Formula, System, Method, Remark, Electron affinity [eV]
LaLuGeI2, sheet, HSE03, doubtful, 4.16
S1 Se1 Sn1, "atomically thin sheet, uniaxial strain ε_yy = +1.5%, y in-plane and ⊥ shortest lattice vector", DFT (PBE), -, 5.37